Simulation summary

Compound & System & Theory & Remark & Ru 3d5/2 core-level binding energy relative to EF (calibrated against one experimental peak) [eV] & Ru 3d5/2 relative binding energy (substrate line set to zero) [eV] & Initial-state part of BE(Ru 3d5/2) − BE(substrate Ru 3d5/2) [eV] & Final-state term of ΔEB(Ru 3d5/2) relative to the substrate peak [eV] \\
\hline
(2×2)-O/Ru(0001) (0.25 ML, hcp hollow) & surface Ru atom (bonded to O and 9 Ru, and to F of the adsorbate; 1.1 Å below the adsorbate-free surface's top heavy atom; one of 2 alike) beside reacted hexafluorobutadiene (split into F (on Ru) and C4F5 (on O and Ru)), at a coverage of 0.99/nm² & r2SCAN ΔSCF on r2SCAN+rVV10 geometries & its lab check passed, but had no case like this; other products may be lower & 280.23 & 0.23 & 0.30 & -0.07 \\